{"compound": "InAgTeSe", "space_group": "I2_12_12_1, orthorhombic", "method": "r2SCAN", "bulk modulus K [GPa]": 45}
{"compound": "TiGeO4", "space_group": "I41/a", "method": "MACE-MPA-0 (machine-learned potential)", "bulk modulus K [GPa]": 173}